Computed values

According to RPBE, C diffusing along the Σ11 (332)[11̄0] STGB of fcc Cu (remark: the same calculation in r2SCAN missed its lab check) has a segregation energy from its most stable site in bulk Cu (negative if bound) of -0.64 eV.